Relaxed structures from a DFT study of Sn on Si's site at the Si core of the basal 90° Shockley partial in SiC (P63mc)

They can include metastable forms and reference structures, such as a clean host or a free molecule. Learned potentials proposed many of the starting structures, and made any amorphous part.

The defect in the dipole's cell (C448Si447Sn, charge +2), relaxed in r2SCAN:
896
Lattice="19.5304 -20.1947 -1.4829 17.7455 20.1947 1.5496 0 0 12.3107" pbc="T T T"
C 7.012 -2.977 -0.084
Si 5.335 -2.252 -0.102
C 19.098 -17.971 -0.026
Si 20.902 -17.346 -0.03
C 20.981 -15.452 -0.007
C 15.683 -15.424 -0.003
Si 17.464 -14.8 0
Si 22.776 -14.828 -0.002
C 17.497 -12.908 0.018
C 22.813 -12.923 0.023
Si 15.737 -12.271 0.02
Si 21.041 -12.288 0.022
Si 26.388 -12.32 0.045
C 10.428 -10.409 0.027
C 15.736 -10.394 0.037
C 21.052 -10.391 0.039
C 26.399 -10.401 0.05
Si 13.964 -9.773 0.036
Si 19.273 -9.76 0.041
Si 24.619 -9.754 0.047
C 8.648 -7.946 0.006
Si 10.421 -7.351 0.038
C 31.817 -5.332 0.034
Si 6.936 -4.849 -0.032
Si 28.182 -4.598 0.036
C 33.729 -2.813 0.004
C 28.178 -2.596 0.011
Si 31.958 -2.175 -0.006
C 13.942 -7.897 0.053
C 19.252 -7.862 0.058
C 24.616 -7.833 0.059
C 29.975 -7.834 0.051
Si 15.697 -7.256 0.06
Si 21.023 -7.233 0.062
Si 26.4 -7.19 0.061
C 10.413 -5.504 0.062
C 15.646 -5.373 0.083
C 20.972 -5.337 0.08
C 26.385 -5.259 0.071
Si 12.14 -4.816 0.084
Si 17.393 -4.727 0.085
Si 22.739 -4.698 0.084
C 12.085 -2.932 0.13
C 17.28 -2.834 0.106
C 22.628 -2.795 0.109
Si 15.481 -2.218 0.119
Si 20.79 -2.188 0.106
Si 26.211 -2.111 0.097
C 15.256 -0.333 0.146
C 20.576 -0.301 0.123
Si 18.761 0.326 0.119
Si 23.951 0.379 0.132
Si 10.321 -2.405 0.155
C 25.73 -0.243 0.189
Si 13.426 0.279 0.194
C 9.898 -0.573 0.451
C 8.31 -0.557 1.1
C 4.438 -2.874 1.449
Si 7.891 -2.389 1.442
C 2.931 -0.318 1.416
Si 4.761 0.293 1.367
C 4.937 2.184 1.432
Si 6.778 2.766 1.438
Si 18.249 -17.331 1.517
C 23.655 -15.472 1.533
C 18.326 -15.441 1.535
Si 14.834 -14.773 1.54
Si 20.112 -14.812 1.536
Si 7.767 -7.344 1.538
C 7.78 -5.491 1.521
C 30.998 -2.775 1.547
Si 2.715 -2.213 1.454
Si 34.671 -2.191 1.535
C 34.87 -0.294 1.505
Si 36.684 0.333 1.509
Si 31.417 0.4 1.495
C 31.564 2.278 1.526
Si 33.362 2.887 1.53
Si 28.169 3.049 1.541
C 6.819 4.675 1.494
Si 29.947 5.462 1.55
Si 10.431 10.427 1.543
C 15.801 12.307 1.532
C 21.1 12.286 1.534
Si 17.586 12.931 1.529
Si 22.871 12.892 1.535
Si 12.246 12.959 1.531
C 17.646 14.824 1.509
C 22.909 14.766 1.512
Si 14.103 15.476 1.509
Si 19.437 15.452 1.503
C 19.554 17.35 1.473
Si 17.813 17.994 1.477
C 14.852 -12.895 1.556
C 20.15 -12.913 1.557
C 25.487 -12.948 1.576
Si 13.091 -12.263 1.559
Si 18.384 -12.281 1.559
Si 23.712 -12.299 1.567
C 13.087 -10.402 1.571
C 18.388 -10.393 1.576
C 23.725 -10.391 1.582
Si 11.313 -9.798 1.569
Si 16.614 -9.762 1.579
Si 21.943 -9.757 1.582
Si 27.292 -9.758 1.592
C 11.303 -7.94 1.578
C 16.589 -7.873 1.596
C 21.93 -7.85 1.598
C 27.297 -7.826 1.597
Si 13.054 -7.293 1.593
Si 18.353 -7.242 1.6
Si 23.708 -7.216 1.601
Si 29.083 -7.191 1.588
C 13.02 -5.422 1.618
C 18.297 -5.354 1.62
C 23.671 -5.309 1.617
C 29.097 -5.251 1.578
Si 9.543 -4.913 1.602
Si 14.753 -4.75 1.626
Si 20.054 -4.716 1.622
Si 25.451 -4.66 1.622
Si 30.932 -4.685 1.569
C 19.937 -2.82 1.642
Si 18.123 -2.202 1.646
Si 29.199 -2.136 1.568
C 29.521 -0.267 1.573
C 10.51 2.085 1.647
C 15.937 2.202 1.645
C 21.247 2.234 1.634
C 26.429 2.381 1.605
Si 12.302 2.768 1.645
Si 17.695 2.84 1.632
Si 22.97 2.899 1.622
C 12.236 4.67 1.602
C 17.613 4.727 1.605
C 22.918 4.771 1.602
C 28.166 4.88 1.571
Si 8.626 5.283 1.56
Si 14.018 5.33 1.6
Si 19.373 5.37 1.6
Si 24.657 5.445 1.593
C 8.635 7.216 1.554
C 13.992 7.237 1.576
C 19.339 7.26 1.579
C 24.642 7.307 1.579
C 29.951 7.324 1.568
Si 12.203 7.859 1.568
Si 17.556 7.881 1.575
Si 22.865 7.903 1.577
Si 28.178 7.934 1.57
C 12.207 9.773 1.55
C 17.551 9.771 1.556
C 22.856 9.771 1.561
Si 15.776 10.404 1.551
Si 21.087 10.401 1.555
Si 26.396 10.389 1.566
C 9.559 -3.085 1.666
C 14.653 -2.858 1.656
C 25.37 -2.743 1.656
Si 12.867 -2.259 1.678
Si 23.492 -2.167 1.654
C 17.921 -0.316 1.66
C 23.222 -0.275 1.698
Si 16.102 0.31 1.676
Si 21.397 0.347 1.669
Si 26.362 0.582 1.682
C 12.578 -0.377 1.76
Si 10.704 0.186 1.891
Si 7.493 0.208 2.748
C 5.62 -0.359 2.877
Si 20.904 -17.345 3.048
Si 6.936 -4.849 3.045
C 7.012 -2.977 2.994
Si 5.335 -2.252 2.975
C 32.24 -0.27 3.021
Si 2.076 0.321 2.964
Si 34.052 0.349 3.044
C 7.685 2.105 2.968
C 2.239 2.213 2.986
Si 4.056 2.826 2.979
Si 5.93 5.33 3.034
C 14.978 14.838 3.05
C 20.29 14.809 3.046
Si 22.072 15.425 3.042
Si 16.782 15.462 3.045
C 16.894 17.362 3.021
C 19.102 -17.97 3.052
C 20.982 -15.451 3.071
C 15.687 -15.423 3.075
Si 17.466 -14.798 3.077
Si 22.777 -14.828 3.076
C 17.498 -12.907 3.095
C 22.814 -12.922 3.1
Si 15.737 -12.272 3.098
Si 21.042 -12.287 3.1
Si 26.389 -12.32 3.123
C 10.429 -10.408 3.105
C 15.735 -10.395 3.113
C 21.052 -10.391 3.117
C 26.399 -10.401 3.128
Si 13.964 -9.774 3.114
Si 19.273 -9.76 3.119
Si 24.619 -9.755 3.125
C 8.648 -7.946 3.083
C 13.942 -7.898 3.13
C 19.252 -7.863 3.136
C 24.616 -7.835 3.137
C 29.975 -7.834 3.129
Si 10.421 -7.35 3.116
Si 15.697 -7.256 3.138
Si 21.023 -7.233 3.139
Si 26.4 -7.195 3.139
C 10.413 -5.504 3.139
C 31.818 -5.327 3.111
Si 28.192 -4.625 3.128
C 33.739 -2.816 3.082
C 28.196 -2.666 3.116
Si 31.976 -2.169 3.075
Si 29.056 0.577 3.067
C 34.201 2.239 3.064
C 28.974 2.38 3.09
Si 9.544 2.691 3.138
Si 30.781 2.956 3.079
C 9.527 4.625 3.117
C 14.934 4.709 3.144
C 20.274 4.741 3.143
C 25.549 4.835 3.13
C 30.799 4.815 3.09
Si 11.319 5.293 3.131
Si 16.705 5.354 3.139
Si 22.023 5.392 3.138
Si 27.297 5.491 3.11
C 11.31 7.217 3.109
C 16.671 7.251 3.117
C 21.994 7.272 3.118
C 27.292 7.34 3.11
Si 9.53 7.858 3.094
Si 14.883 7.87 3.112
Si 20.216 7.889 3.115
Si 25.516 7.927 3.114
C 9.537 9.783 3.082
C 14.883 9.769 3.093
C 20.207 9.77 3.097
C 25.51 9.781 3.106
Si 13.106 10.408 3.087
Si 18.437 10.405 3.091
Si 23.736 10.394 3.098
C 13.129 12.321 3.072
C 18.458 12.3 3.071
C 23.739 12.264 3.079
Si 14.923 12.938 3.068
Si 20.235 12.921 3.069
C 15.646 -5.374 3.16
C 20.972 -5.338 3.157
C 26.389 -5.269 3.15
Si 12.139 -4.815 3.161
Si 17.392 -4.728 3.163
Si 22.739 -4.699 3.161
C 12.085 -2.932 3.208
C 17.279 -2.835 3.183
C 22.627 -2.799 3.183
Si 10.321 -2.405 3.233
Si 15.48 -2.218 3.196
Si 20.792 -2.191 3.182
Si 26.305 -2.128 3.183
C 15.255 -0.334 3.223
C 20.579 -0.304 3.2
Si 18.762 0.325 3.196
Si 24.025 0.426 3.219
C 13.245 2.17 3.196
C 18.605 2.216 3.174
C 23.872 2.283 3.169
Si 15.016 2.818 3.178
Si 20.348 2.86 3.168
Si 25.573 2.988 3.183
C 26.152 -0.215 3.289
Si 13.425 0.279 3.272
C 9.897 -0.573 3.529
C 8.31 -0.557 4.178
Si 4.761 0.293 4.445
C 4.438 -2.874 4.527
Si 7.891 -2.389 4.519
Si 2.716 -2.213 4.531
C 2.931 -0.318 4.493
C 29.683 -0.221 4.53
C 4.937 2.184 4.509
Si 6.778 2.767 4.516
C 18.005 19.891 4.529
Si 18.252 -17.33 4.596
C 23.656 -15.472 4.611
C 18.327 -15.44 4.612
Si 14.837 -14.769 4.619
Si 20.112 -14.811 4.614
C 14.856 -12.891 4.634
C 20.15 -12.913 4.635
Si 13.093 -12.263 4.637
Si 18.384 -12.281 4.637
Si 23.712 -12.298 4.645
C 13.088 -10.401 4.649
Si 11.314 -9.797 4.647
Si 7.766 -7.344 4.616
C 7.78 -5.491 4.599
C 31.014 -2.775 4.627
Si 34.678 -2.191 4.615
Si 29.232 -2.099 4.622
C 34.885 -0.294 4.585
Si 36.693 0.333 4.589
Si 31.481 0.387 4.575
C 31.588 2.275 4.606
Si 33.373 2.889 4.61
C 6.819 4.675 4.572
C 28.175 4.881 4.636
Si 8.626 5.283 4.638
Si 29.948 5.465 4.637
C 8.635 7.216 4.632
C 29.952 7.326 4.645
Si 12.203 7.858 4.646
Si 28.179 7.936 4.649
C 12.207 9.773 4.628
C 17.551 9.771 4.634
C 22.856 9.771 4.639
Si 10.431 10.427 4.621
Si 15.776 10.404 4.628
Si 21.087 10.401 4.633
Si 26.396 10.39 4.644
C 15.801 12.307 4.61
C 21.1 12.286 4.612
Si 17.586 12.93 4.606
Si 22.871 12.892 4.613
Si 12.246 12.96 4.609
C 17.646 14.824 4.586
C 22.909 14.767 4.59
Si 14.106 15.475 4.587
Si 19.438 15.452 4.58
C 19.555 17.35 4.55
Si 17.814 17.994 4.554
C 25.487 -12.948 4.654
C 18.388 -10.393 4.654
C 23.725 -10.391 4.66
Si 16.614 -9.763 4.656
Si 21.943 -9.757 4.66
Si 27.292 -9.758 4.67
C 11.303 -7.939 4.656
C 16.589 -7.874 4.673
C 21.93 -7.85 4.675
C 27.298 -7.827 4.676
Si 13.055 -7.293 4.671
Si 18.352 -7.243 4.678
Si 23.709 -7.215 4.679
Si 29.085 -7.193 4.671
C 13.02 -5.421 4.696
C 18.297 -5.355 4.697
C 23.672 -5.309 4.693
C 29.103 -5.258 4.665
Si 9.543 -4.913 4.68
Si 14.753 -4.75 4.704
Si 20.054 -4.717 4.699
Si 25.453 -4.655 4.694
Si 30.936 -4.682 4.651
C 9.558 -3.085 4.744
C 14.652 -2.858 4.734
C 19.937 -2.822 4.717
C 25.378 -2.736 4.71
Si 18.123 -2.203 4.722
Si 23.508 -2.17 4.715
C 17.92 -0.317 4.734
C 23.284 -0.279 4.746
Si 21.426 0.347 4.727
C 10.509 2.085 4.725
C 15.937 2.202 4.721
C 21.253 2.233 4.706
C 26.43 2.398 4.718
Si 12.302 2.768 4.722
Si 17.695 2.84 4.708
Si 22.979 2.893 4.717
Si 28.157 3.049 4.659
C 12.236 4.67 4.679
C 17.613 4.727 4.682
C 22.92 4.767 4.679
Si 14.018 5.33 4.677
Si 19.373 5.37 4.677
Si 24.658 5.443 4.673
C 13.992 7.237 4.654
C 19.338 7.26 4.656
C 24.642 7.306 4.653
Si 17.556 7.881 4.653
Si 22.865 7.903 4.654
Si 12.867 -2.259 4.756
C 12.577 -0.377 4.838
Si 16.102 0.31 4.752
Si 10.704 0.186 4.968
Si 26.685 0.572 4.97
Si 7.493 0.208 5.826
C 5.619 -0.359 5.956
Si 2.078 0.321 6.042
Si 28.86 0.568 5.974
C 7.684 2.105 6.046
C 19.104 -17.97 6.131
Si 20.905 -17.345 6.127
C 20.983 -15.451 6.149
Si 6.935 -4.848 6.123
C 7.012 -2.977 6.071
Si 5.334 -2.252 6.053
C 32.27 -0.273 6.105
Si 34.064 0.348 6.128
C 2.24 2.213 6.065
C 34.208 2.238 6.144
Si 4.057 2.826 6.057
Si 5.93 5.33 6.112
C 13.129 12.323 6.15
C 18.458 12.3 6.149
Si 14.923 12.938 6.146
Si 20.235 12.921 6.146
C 14.979 14.836 6.128
C 20.29 14.809 6.124
Si 22.072 15.425 6.12
Si 16.784 15.462 6.122
C 16.899 17.361 6.099
C 15.688 -15.424 6.152
Si 17.465 -14.799 6.155
Si 22.777 -14.828 6.154
C 17.498 -12.907 6.173
C 22.814 -12.922 6.178
Si 15.738 -12.272 6.176
Si 21.042 -12.287 6.177
Si 26.388 -12.32 6.2
C 10.429 -10.407 6.182
C 15.736 -10.394 6.191
C 21.052 -10.391 6.194
C 26.399 -10.401 6.206
Si 13.964 -9.773 6.192
Si 19.273 -9.76 6.196
Si 24.619 -9.754 6.202
C 8.648 -7.946 6.161
C 13.942 -7.897 6.208
C 19.252 -7.862 6.213
C 24.617 -7.833 6.215
C 29.977 -7.837 6.209
Si 10.42 -7.35 6.194
Si 15.697 -7.256 6.215
Si 21.023 -7.233 6.217
Si 26.401 -7.19 6.216
C 10.413 -5.504 6.217
C 15.646 -5.374 6.238
C 20.972 -5.338 6.233
C 26.387 -5.26 6.226
C 31.819 -5.326 6.191
Si 12.14 -4.816 6.239
Si 17.392 -4.728 6.24
Si 22.74 -4.697 6.235
Si 28.185 -4.598 6.197
C 22.632 -2.796 6.249
C 33.746 -2.819 6.16
C 28.179 -2.61 6.169
Si 31.986 -2.165 6.156
C 18.605 2.216 6.248
C 29.015 2.411 6.155
Si 9.544 2.691 6.216
Si 20.349 2.857 6.244
Si 30.777 2.958 6.155
C 9.527 4.624 6.195
C 14.934 4.709 6.222
C 20.273 4.74 6.218
C 25.542 4.841 6.211
C 30.813 4.823 6.166
Si 11.319 5.293 6.209
Si 16.705 5.354 6.216
Si 22.022 5.392 6.215
Si 27.295 5.483 6.184
C 11.31 7.216 6.187
C 16.671 7.251 6.195
C 21.994 7.273 6.195
C 27.293 7.336 6.185
Si 9.53 7.858 6.172
Si 14.883 7.87 6.19
Si 20.216 7.889 6.192
Si 25.517 7.925 6.191
C 9.538 9.783 6.16
C 14.883 9.769 6.17
C 20.207 9.77 6.174
C 25.51 9.78 6.183
Si 13.106 10.409 6.165
Si 18.437 10.405 6.169
Si 23.736 10.394 6.175
C 23.739 12.264 6.157
C 12.085 -2.932 6.285
C 17.279 -2.835 6.26
Si 10.321 -2.405 6.311
Si 15.48 -2.218 6.274
Si 20.796 -2.19 6.252
Si 26.237 -2.087 6.268
C 15.255 -0.334 6.3
C 20.591 -0.304 6.26
Si 13.425 0.279 6.349
Si 18.768 0.325 6.264
Si 24.057 0.378 6.321
C 13.245 2.17 6.273
C 23.864 2.264 6.252
Si 15.016 2.818 6.255
Si 25.558 2.988 6.252
C 25.85 -0.225 6.408
C 9.897 -0.573 6.607
C 8.31 -0.557 7.256
C 29.637 -0.2 7.49
Si 4.76 0.293 7.524
C 4.438 -2.874 7.605
Si 7.891 -2.389 7.597
Si 2.715 -2.213 7.61
C 2.93 -0.317 7.574
Si 31.431 0.383 7.617
C 4.937 2.184 7.588
Si 6.778 2.767 7.594
C 6.819 4.675 7.65
C 19.557 17.349 7.628
Si 17.817 17.994 7.632
C 18.011 19.891 7.608
Si 18.248 -17.331 7.673
C 23.655 -15.472 7.689
C 18.327 -15.441 7.69
Si 14.833 -14.773 7.694
Si 20.112 -14.811 7.691
C 14.855 -12.893 7.711
C 20.15 -12.913 7.712
C 25.487 -12.948 7.732
Si 13.092 -12.263 7.713
Si 18.384 -12.281 7.714
Si 23.712 -12.298 7.722
C 13.088 -10.401 7.727
C 18.388 -10.393 7.732
C 23.725 -10.391 7.737
Si 11.313 -9.798 7.724
Si 16.614 -9.761 7.733
Si 21.942 -9.757 7.737
Si 27.292 -9.756 7.747
C 11.303 -7.94 7.734
Si 7.766 -7.344 7.694
Si 13.054 -7.293 7.749
Si 29.083 -7.187 7.745
C 7.78 -5.491 7.677
C 29.097 -5.248 7.734
Si 30.931 -4.674 7.726
C 31.004 -2.766 7.7
Si 34.682 -2.191 7.693
Si 29.218 -2.063 7.671
C 34.897 -0.295 7.665
Si 36.696 0.333 7.668
C 31.588 2.273 7.678
Si 33.367 2.885 7.686
Si 28.16 3.036 7.708
C 28.174 4.877 7.71
Si 8.626 5.283 7.716
Si 24.652 5.448 7.745
Si 29.947 5.461 7.709
C 8.635 7.216 7.71
C 13.992 7.237 7.732
C 19.339 7.26 7.734
C 24.639 7.311 7.731
C 29.952 7.325 7.722
Si 12.204 7.858 7.724
Si 17.556 7.881 7.73
Si 22.864 7.905 7.731
Si 28.179 7.936 7.724
C 12.208 9.772 7.706
C 17.551 9.771 7.711
C 22.855 9.772 7.716
Si 10.432 10.426 7.7
Si 15.777 10.404 7.706
Si 21.086 10.402 7.71
Si 26.396 10.39 7.722
C 15.802 12.307 7.687
C 21.099 12.286 7.69
Si 17.586 12.93 7.684
Si 22.871 12.892 7.69
Si 12.247 12.962 7.688
C 17.647 14.823 7.664
C 22.909 14.767 7.667
Si 14.108 15.475 7.666
Si 19.438 15.452 7.658
C 16.589 -7.873 7.751
C 21.928 -7.851 7.753
C 27.297 -7.825 7.752
Si 18.353 -7.242 7.755
Si 23.706 -7.216 7.756
C 13.02 -5.421 7.774
C 18.297 -5.354 7.774
C 23.666 -5.312 7.77
Si 9.543 -4.914 7.757
Si 14.753 -4.75 7.781
Si 20.054 -4.715 7.776
Si 25.445 -4.658 7.772
C 9.558 -3.085 7.821
C 14.653 -2.858 7.811
C 19.939 -2.82 7.791
C 25.352 -2.753 7.794
Si 12.868 -2.259 7.834
Si 18.125 -2.201 7.797
Si 23.484 -2.163 7.796
C 17.924 -0.316 7.806
C 23.205 -0.281 7.824
Si 16.104 0.31 7.827
Si 21.405 0.342 7.807
C 10.51 2.085 7.803
C 15.937 2.202 7.798
C 21.242 2.232 7.784
C 26.424 2.394 7.782
Si 12.302 2.768 7.8
Si 17.695 2.839 7.785
Si 22.97 2.888 7.782
C 12.236 4.67 7.757
C 17.613 4.726 7.759
C 22.915 4.767 7.755
Si 14.019 5.329 7.755
Si 19.373 5.369 7.754
C 12.578 -0.377 7.916
Si 10.704 0.186 8.046
Si 26.615 0.547 7.997
Si 7.493 0.208 8.903
C 5.62 -0.359 9.034
Si 28.827 0.537 8.962
C 7.012 -2.977 9.149
Si 5.334 -2.252 9.131
Si 2.075 0.321 9.123
C 7.685 2.105 9.123
C 2.239 2.213 9.144
Si 4.056 2.826 9.135
C 19.098 -17.971 9.21
Si 20.901 -17.346 9.205
C 20.981 -15.452 9.227
C 15.685 -15.426 9.229
Si 17.463 -14.8 9.231
Si 22.776 -14.828 9.231
C 17.498 -12.908 9.25
C 8.648 -7.946 9.239
Si 6.935 -4.849 9.201
C 33.743 -2.819 9.234
C 28.16 -2.626 9.229
Si 31.982 -2.162 9.225
C 32.263 -0.27 9.157
Si 34.052 0.348 9.194
C 34.206 2.238 9.22
C 28.998 2.387 9.223
Si 30.763 2.945 9.22
C 30.807 4.816 9.241
Si 5.93 5.33 9.19
Si 27.29 5.492 9.248
Si 9.53 7.858 9.249
C 9.537 9.783 9.238
C 14.883 9.769 9.248
Si 13.107 10.408 9.242
Si 18.437 10.405 9.247
C 13.13 12.321 9.227
C 18.458 12.3 9.227
C 23.739 12.264 9.234
Si 14.924 12.937 9.224
Si 20.235 12.921 9.225
C 14.981 14.835 9.206
C 20.29 14.809 9.202
Si 22.072 15.425 9.198
Si 16.785 15.461 9.2
C 16.902 17.36 9.177
C 22.813 -12.923 9.256
Si 15.738 -12.27 9.252
Si 21.041 -12.288 9.255
Si 26.388 -12.32 9.278
C 10.428 -10.409 9.26
C 15.736 -10.393 9.268
C 21.052 -10.391 9.273
C 26.399 -10.4 9.283
Si 13.964 -9.773 9.269
Si 19.272 -9.76 9.274
Si 24.619 -9.754 9.28
C 13.942 -7.897 9.286
C 19.251 -7.863 9.291
C 24.615 -7.834 9.292
C 29.975 -7.832 9.285
Si 10.421 -7.351 9.272
Si 15.697 -7.256 9.293
Si 21.022 -7.234 9.294
Si 26.398 -7.192 9.293
C 10.413 -5.504 9.295
C 15.647 -5.373 9.315
C 20.969 -5.339 9.312
C 26.382 -5.267 9.302
C 31.818 -5.329 9.263
Si 12.14 -4.816 9.317
Si 17.393 -4.727 9.318
Si 22.736 -4.699 9.314
Si 28.176 -4.6 9.264
C 17.282 -2.833 9.337
C 22.62 -2.801 9.332
Si 20.788 -2.188 9.333
Si 26.219 -2.097 9.334
C 20.566 -0.303 9.342
Si 18.759 0.325 9.345
C 18.6 2.216 9.327
C 23.852 2.265 9.323
Si 9.544 2.691 9.294
Si 15.016 2.818 9.333
Si 20.344 2.858 9.319
Si 25.546 2.994 9.302
C 9.527 4.624 9.273
C 14.935 4.709 9.299
C 20.272 4.741 9.297
C 25.537 4.847 9.282
Si 11.319 5.293 9.287
Si 16.706 5.354 9.294
Si 22.021 5.392 9.29
C 11.31 7.217 9.264
C 16.671 7.251 9.272
C 21.994 7.273 9.273
C 27.29 7.343 9.258
Si 14.884 7.87 9.268
Si 20.216 7.889 9.27
Si 25.515 7.928 9.267
C 20.207 9.77 9.252
C 25.509 9.782 9.261
Si 23.735 10.395 9.253
C 12.085 -2.932 9.363
Si 10.321 -2.405 9.388
Si 15.482 -2.218 9.351
C 15.258 -0.333 9.377
C 25.779 -0.237 9.447
Si 13.427 0.279 9.427
Si 23.998 0.374 9.37
C 13.245 2.17 9.351
C 9.898 -0.573 9.684
C 8.31 -0.557 10.333
C 29.68 -0.296 10.42
Si 4.761 0.293 10.601
C 4.438 -2.874 10.683
Si 7.891 -2.389 10.675
Si 2.715 -2.213 10.688
Si 29.234 -2.107 10.704
C 2.931 -0.318 10.651
C 34.863 -0.294 10.75
Si 31.413 0.375 10.66
C 4.937 2.184 10.665
Si 6.778 2.766 10.672
C 6.819 4.675 10.727
C 17.646 14.823 10.743
C 22.909 14.767 10.745
Si 14.106 15.476 10.741
Si 19.438 15.452 10.737
C 19.555 17.35 10.707
Si 17.814 17.994 10.711
C 18.004 19.891 10.692
Si 18.242 -17.333 10.751
C 23.655 -15.472 10.766
C 18.323 -15.443 10.768
Si 14.839 -14.763 10.77
Si 20.11 -14.813 10.769
C 14.858 -12.886 10.789
C 20.149 -12.914 10.79
C 25.487 -12.948 10.809
Si 13.093 -12.264 10.79
Si 18.383 -12.282 10.792
Si 23.712 -12.299 10.8
C 13.087 -10.402 10.805
C 18.388 -10.394 10.81
C 23.725 -10.391 10.815
Si 11.313 -9.799 10.801
Si 16.614 -9.762 10.811
Si 21.942 -9.758 10.815
Si 27.291 -9.756 10.825
C 11.303 -7.941 10.811
C 16.589 -7.873 10.829
C 21.928 -7.852 10.831
C 27.296 -7.824 10.83
Si 7.767 -7.344 10.771
Si 13.055 -7.293 10.826
Si 18.352 -7.242 10.833
Si 23.705 -7.217 10.833
Si 29.081 -7.186 10.822
C 7.78 -5.491 10.754
C 23.665 -5.312 10.849
C 29.094 -5.244 10.81
Si 9.543 -4.914 10.835
Si 25.444 -4.663 10.847
Si 30.935 -4.686 10.801
C 31.014 -2.792 10.773
Si 34.67 -2.192 10.77
Si 36.681 0.333 10.75
C 31.576 2.267 10.752
C 26.406 2.409 10.841
Si 33.358 2.882 10.758
Si 28.152 3.063 10.758
C 12.237 4.67 10.835
C 17.613 4.727 10.838
C 22.916 4.768 10.833
C 28.165 4.897 10.774
Si 8.626 5.283 10.793
Si 14.019 5.329 10.833
Si 19.373 5.37 10.832
Si 24.654 5.447 10.82
Si 29.947 5.465 10.781
C 8.635 7.216 10.787
C 13.992 7.237 10.809
C 19.339 7.26 10.812
C 24.641 7.309 10.81
C 29.952 7.328 10.799
Si 12.203 7.859 10.801
Si 17.556 7.881 10.808
Si 22.864 7.904 10.809
Si 28.178 7.933 10.8
C 12.207 9.773 10.783
C 17.551 9.771 10.789
C 22.855 9.771 10.794
Si 10.431 10.428 10.776
Si 15.777 10.404 10.784
Si 21.087 10.402 10.788
Si 26.396 10.389 10.799
C 15.802 12.307 10.766
C 21.1 12.286 10.767
Si 17.586 12.93 10.763
Si 22.871 12.892 10.768
Si 12.246 12.961 10.762
C 13.021 -5.421 10.851
C 18.297 -5.353 10.853
Si 14.753 -4.75 10.859
Si 20.054 -4.715 10.855
C 9.559 -3.085 10.899
C 14.654 -2.858 10.889
C 19.939 -2.819 10.874
C 25.347 -2.756 10.872
Si 12.868 -2.259 10.911
Si 18.124 -2.201 10.878
Si 23.475 -2.165 10.874
C 17.922 -0.315 10.891
C 23.18 -0.282 10.899
Si 16.103 0.31 10.908
Si 21.385 0.343 10.884
C 10.51 2.085 10.88
C 15.937 2.202 10.877
C 21.237 2.233 10.863
Si 12.303 2.768 10.877
Si 17.694 2.839 10.864
Si 22.965 2.891 10.852
C 12.579 -0.377 10.993
Si 26.46 0.561 10.976
Si 10.705 0.186 11.124
Si 7.493 0.208 11.981
C 5.62 -0.359 12.111
Sn 28.698 0.481 12.078
Si 2.075 0.321 12.198
C 7.685 2.105 12.201
C 2.238 2.212 12.221
Si 4.056 2.825 12.212
C 32.171 -0.273 12.257
Si 34.018 0.349 12.283
C 34.191 2.236 12.299
C 29.002 2.542 12.301
Si 30.773 2.973 12.289
C 30.819 4.836 12.318
Si 5.93 5.33 12.267
Si 27.297 5.481 12.333
C 11.31 7.217 12.342
C 27.293 7.334 12.341
Si 9.53 7.859 12.327
Si 14.883 7.87 12.345
Si 20.216 7.889 12.348
Si 25.517 7.924 12.347
C 9.537 9.783 12.315
C 14.883 9.769 12.326
C 20.207 9.77 12.33
C 25.51 9.779 12.339
Si 13.106 10.409 12.32
Si 18.437 10.405 12.325
Si 23.736 10.393 12.331
C 13.129 12.322 12.304
C 18.458 12.3 12.305
C 23.739 12.263 12.312
Si 14.923 12.938 12.301
Si 20.235 12.921 12.302
C 14.978 14.837 12.284
C 20.29 14.809 12.28
Si 22.072 15.425 12.275
Si 16.782 15.463 12.278
C 16.894 17.363 12.256
C 13.245 2.17 12.429
C 18.602 2.217 12.407
C 23.85 2.268 12.401
Si 9.544 2.691 12.371
Si 15.016 2.818 12.411
Si 20.345 2.858 12.399
Si 25.544 2.998 12.365
C 9.527 4.624 12.35
C 14.935 4.709 12.378
C 20.273 4.741 12.376
C 25.541 4.842 12.365
Si 11.319 5.293 12.364
Si 16.706 5.354 12.372
Si 22.022 5.393 12.368
C 16.671 7.251 12.35
C 21.995 7.273 12.351
C 18.004 19.89 13.765
